Simulation summary

Compound & Symmetry & Case & Theory & Remark & Result \\
\hline
reaction Rh(C2H4)2(Cp)* → Rh(C2H4)2* + (Cp)* on Al/Rh-terminated RhAl(110) & - & - & optB88-vdW//rev-vdW-DF2 & the same calculation in rev-vdW-DF2 missed its lab check; the saddle is mainly another motion than the bond's breaking & forward activation barrier from the adsorbed reactant 1.11 eV; saddle-point energy with respect to the gaseous reactant 0.27 eV \\
fluorinated wurtzite ZnO(0001), with 5.6 bridging F per nm² & - & surface F atom (bonded to 3 Zn; level with the surface's top heavy atom; one of 6 alike) & r2SCAN+rVV10 & the slab has an unscreened polarization field & min. F-Zn bond distance 2.07 angstrom; maximum bond distance r$_{max}$(F–Zn) 2.18 angstrom \\
hydrogen-passivated (2×1) reconstruction of the silicon (001) surface, outside the reaction site & - & reaction SiH2Cl2(g) → SiHCl2* + H* (dissociative adsorption) at the two atoms of one dimer (bare Ge and bare Ge), 2.36 nm² cell & transition-state theory on ωB97M-V//r2SCAN+rVV10 & r2SCAN+rVV10 missed its lab check on barriers & base-10 logarithm of the per-site rate (s⁻¹, per free site) of barrier crossing from the gas at 1 Torr and 400 °C -0.2; base-10 logarithm of the per-site rate (s⁻¹, per free site) of barrier crossing from the gas at 1 Torr and 600 °C 0.2; base-10 logarithm of the per-site rate (s⁻¹, per free site) of barrier crossing from the gas at 1 Torr and 800 °C 0.5; base-10 logarithm of the per-site rate (s⁻¹, per free site) of barrier crossing from the gas at 1 Torr and 1000 °C 0.7; log k (base 10, s⁻¹) referenced to the adsorbed state, T = 400 °C 7.0; log k (base 10, s⁻¹) referenced to the adsorbed state, T = 600 °C 8.1 \\
the reaction Ta(C2H5)(CH3)3Cl* + H* → Ta(CH3)3Cl* + C2H6* on Al-terminated Al3Ta(110) & - & - & optB88-vdW//rev-vdW-DF2 & the same calculation in rev-vdW-DF2 missed its lab check; a lower minimum lies just before the saddle; only an estimate, as no saddle converged & activation energy relative to the separately adsorbed reactants 0.54 eV \\
β-MoB & Cmcm & - & r2SCAN + SOC + Boltzmann transport & the same calculation in r2SCAN missed its lab check & λ$_{a}$ at 295 K, electron mean free path from (ρλ)_a/ρ$_{ph}$,a 5.69 nm; b-axis electron mean free path at 295 K, ρλ/ρ$_{ph}$ 6.32 nm; c-axis electron mean free path at 295 K, ρλ/ρ$_{ph}$ 5.37 nm; current-weighted electron mean free path along the a axis at 295 K 6.17 nm; electron mean free path along [010], weighted by contribution to the current, at 295 K 7.05 nm; current-weighted electron mean free path along the c axis at 295 K 6.37 nm \\
gas-phase reaction SiMe3(OEt) + HF → SiMe3F + EtOH & - & - & CCSD(T)//PBE0-D3(BJ) & not checked against measurements; the barrier from the reactants' complex may be much higher & ΔH‡ (298 K), one step, relative to separated reactants 75.1 kJ/mol \\
wurtzite AlN co-doped with Mg (16.7% of cation sites) and Ta (8.33% of cation sites) & - & (0001) film at +1% biaxial strain, one quasi-random Al36Mg8Ta4N48 cell, lowest unconstrained path found for polarization reversal in 48 formula units & DFT (r2SCAN) & not checked against measurements & activation barrier for ferroelectric switching 74.9 meV per formula unit \\
Ti(0001)-supported Cu4 cluster & - & lowest heaped or upright form & DFT (PBEsol) & the program warned about an electronic state; the slab's magnetism may be an artefact & minimum Cu-Cu interatomic distance in the cluster 2.39 angstrom; shortest interatomic distance to Ti in the surface 2.49 angstrom; Hirshfeld-partitioned net spin moment on the supported cluster 0.0 Bohr magnetons; adhesion energy relative to the free cluster frozen in its supported geometry (positive = bound) 8.81 eV \\